Computed values

* Pd3In2S2 (R-3m): r²SCAN+D3(BJ) volume 18.5 Å³ per atom
* BaSr$_{2}$NiS$_{2}$O$_{2}$ (P1): HSE06 hybrid DFT net magnetic moment 0.25 μB per atom
* Sr$_{4}$SeS$_{2}$Te (Pmmm), on the lattice of Ba4SeS2Te: HSE06 hybrid DFT mean distance to the nearest neighbour 3.270 Å, mean distance from the Sr site to its 6 nearest neighbours 3.323 Å
* La$_{6}$InAgZn$_{4}$ (I4/mmm), +2.4% uniaxial strain along [001]: r²SCAN+SOC volume 27.6 Å³ per atom
* MgCdSTe (P3m1), -0.5% uniaxial strain along [0001]: HSE06 hybrid DFT lowest optical phonon at the zone centre (negative if imaginary) 42.79 cm⁻¹
* In$_{2}$Al$_{3}$As$_{2}$Sb$_{3}$ (R3m), -4.5% biaxial strain in the (0001) plane, other dimensions held: HSE06 hybrid DFT (remark: without LO-TO splitting) highest zone-center phonon frequency 396 cm⁻¹
* AgAlO2 (P63/mmc), +1.12% shear strain between [11-20] and [0001]: DSH theoretical smallest direct gap 4.607 eV
* beta-TaNO (P2$_{1}$/c), +1.6% biaxial strain in the (010) plane: DFT (PBEsol) energy relative to the unstrained cell 8.456 meV/atom, mean in-plane stress, positive in tension 7.910 GPa
* KInS (P2$_{1}$/m): DFT (PBEsol) (remark: doubtful) static dielectric constant 16.0
* In$_{2}$HfN$_{2}$ (R$\bar{3}$m): HSE06+D3(BJ) bulk modulus 65 GPa
* CaTi2Ir2 (I4/mmm), at 7.5 GPa: rMS-RPBEl density of states within about 0.2 eV of the Fermi level 0.760 states/eV per atom
* TeAsBr (P3m1): HSE06+D3 lowest optical phonon at the zone centre (negative if imaginary) 71.99 cm⁻¹
* La$_{2}$AuZnAg$_{2}$ (Cm): MACE-MPA-0 (machine-learned potential) formation energy -0.49 eV per atom
* Ba$_{2}$SrNb$_{2}$O$_{8}$ (R$\bar{3}$m), on the lattice of Ba2SrV2O8: r²SCAN+D3(BJ) mean electronic relative permittivity 3.729, long-wavelength refractive index (mean over directions) 1.931, birefringence (extraordinary less ordinary index) 0.044
* BaCuInSi2 (I-4m2): HSE06 hybrid DFT volume 21.7 Å³ per atom
* hcp Ag (P63/mmc), +2% biaxial strain in the (11-20) plane: HSE06 hybrid DFT lowest optical phonon at the zone centre (negative if imaginary) 58.76 cm⁻¹
* Hg$_{3}$As$_{2}$I$_{2}$ (C2/m), at 3 GPa: DFT-LDA theoretical band gap 0.00 eV
* CsAuBr6 (R-3): r2SCAN meta-GGA (remark: doubtful: two programs disagree under PBEsol) density 4.979 g/cm³
* SnPb$_{3}$C$_{2}$Ge$_{2}$ (Pmm2), -0.8% biaxial strain in the (001) plane: rMS-RPBEl density of states within about 0.2 eV of the Fermi level 0.267 states/eV per atom
* Na4SrAs2 (R-3m): r2SCAN meta-GGA density 3.079 g/cm³, mean distance to the nearest neighbour 2.982 Å, lattice constant a 4.946 Å, lattice constant c 25.16 Å, mean distance from the Na site to its first shell of neighbours 3.151 Å
* YCuAl$_{5}$ (P4/mmm): r2SCAN meta-GGA density of states within about 0.2 eV of the Fermi level 0.302 states/eV per atom
* Ba2ScAsS5O (I4mm): rVV10 density of states within about 0.4 eV of the Fermi level 0.491 states/eV per atom
* GaSiO3 (P-31m), +2.25% shear strain between [0001] and [11-20]: r2SCAN meta-GGA static dielectric constant 7.8
* calcium silver copper arsenide (Ca2AgCuAs2) (P-6m2), in the Sr2AgCuAs2 lattice: r2SCAN meta-GGA density of states within about 0.2 eV of the Fermi level 0.022 states/eV per atom